Simulation summary

1. beta-gallium oxide, defect pair of a calcium-on-gallium substitution and an iron-on-gallium substitution, charge +1, spin 3/2, on the Ga site with 6 O at a mean 2.00 Å and the Ga site with 6 O at a mean 2.00 Å, about C1 symmetry, nucleus: Fe with 6 O at 1.74 to 1.96 Å, part of the defect and with the most spin: DFT-HSE06 (remark: transition-metal guests' couplings missed their lab check; the ground state is unsure; the orbital term is left out, and may be large) ⁵⁷Fe isotropic HFC constant -14.5 MHz, axial component T of the ⁵⁷Fe hyperfine tensor (A∥ = a_iso + 2T) -0.69 MHz